DFT results

* wurtzite copper(I) chloride(10$\bar{1}$0) slab [P6$_{3}$mc], slab thickness = 13.2 Å: PBE computed energy band gap 1.10 eV; vs experiment: bulk CuCl (γ, cubic): band gap 3.4 eV (direct, at low temperature)
* BaCaZr2O6 [P4/mmm]: PBE computed energy band gap 3.24 eV